When BaCoSi₂ (Pmmn) is calculated with SevenNet-0 (machine-learned potential) (remark: without LO-TO splitting), the highest zone-center phonon frequency is 353 cm-1.

We ran PET-MAD-S 1.6 (machine-learned potential) on Ga5N2P2Sb (R3m) (remark: without LO-TO splitting) and found that its highest zone-center phonon frequency is 625 cm-1.

When a neutral Ga-on-As antisite defect (site 1 of 3) in Ga₇AlN₅As₃ (Cm) (32 atoms per supercell) is calculated with HISS, the density of states within about 0.4 eV of the Fermi level is 0.060 states/eV per atom.

We ran r2SCAN+rVV10 on As substituting for Se in Cu2HgGeS2Se2 (C2) (1 in 8) and found that its theoretical gap between filled and empty levels is 0.000 eV.

When Fe₂Pt₃Ni₄ (C2/m) is calculated with DFT-HSE06, the theoretical band gap is 0.0 eV.

When a Mo atom occupying a Ta lattice site in TaCoSi (F4̄3m) (on 1 of 8 sublattice sites) is calculated with DFT-HSE06 (remark: doubtful), the net spin moment of the cell is 0.250 μB and the largest spin moment on one atom is 0.066 μB.

When NbPt2 (Immm) is calculated with r2SCAN-L, the theoretical band gap is 0.0 eV.

We ran DFT-PBEsol on a neutral Ta-on-Sb antisite defect in Ti₂TaSb (P4₂/mmc) (32-atom simulation cell, with respect to the elemental phases) and found that its formation energy is 0.8 eV.

We ran BEEF-vdW on NdCuAl₃ (I4mm) and found that its net magnetic moment is 0.7 μB/atom.

When a Bi atom occupying a Sn lattice site (site 2 of 2) in HfNbSn₂S₈ (P3m1) (on 1 of 6 sublattice sites) is calculated with rVV10, the density of states within about 0.4 eV of the Fermi level is 0.270 states/eV per atom.

When a neutral missing P atom (site 4 of 7) in InGaAl₅P₇ (R3m) (42 atoms per supercell) is calculated with DFT-HSE06 (remark: doubtful), the theoretical widest gap near the Fermi level is 0.640 eV and the net spin moment of the cell is 1 μB.

When Nb9Ni2Pt16 (Immm) (close pair) is calculated with DFT-r2SCAN, the shortest distance between the two Ni atoms is 2.713 Å.